Task: estimate the r2SCAN+D3(BJ) result for triclinic C$_{9}$H$_{9}$NO$_{2}$ [P-1].
Answer: theoretical band gap 3.14 eV

Task: estimate the B3PW91 result for In4Te2SeS [R3m].
Answer: theoretical band gap 1.22 eV